DFT results

Compound; Symmetry; Case; Method; Electron work function [eV]
InBi; P-6m2; (11-20) surface plane, 12.0 Å thick; optPBE-vdW; 3.99
MgRuO4; P21/c; (001) surface plane, 7.5 Å thick; r2SCAN meta-GGA; 5.61